Calculations on Mg2ZrBr6 in P3m1 (species: ZrBr4, start: crystal) with rev-vdW-DF2 (remark: the crystal is unstable) yield an energy to give off solid ZrBr4 of 0.59 eV per formula unit of ZrBr₄.